DFT results

## amorphous oxide of In and Ga in the atomic ratio 3:1, O atom (neighbours Ga at 1.87 Å (which has 5 O), In at 2.23 Å (6 O), In at 2.27 Å (6 O), In at 2.53 Å (4 O); 2.65 Å from the defect) at an O vacancy holding one H (charge 0; as H on metal; the missing O was bonded to 2 In and 1 Ga; nearest metals In at 2.0 Å, Ga at 2.2 Å, Ga at 2.9 Å, In at 3.3 Å and In at 3.6 Å)
HSE06 on r2SCAN geometries results
remark: not checked against measurements; a learned potential made the glass; it may ionize in a larger cell; this form is never the stable one in HSE06
¹⁷O a_iso: -84.0 MHz
principal ¹⁷O HFCC (smallest in magnitude): -76.0 MHz
intermediate-magnitude ¹⁷O A-tensor principal component: -76.0 MHz
largest-magnitude ¹⁷O A-tensor principal component: -102 MHz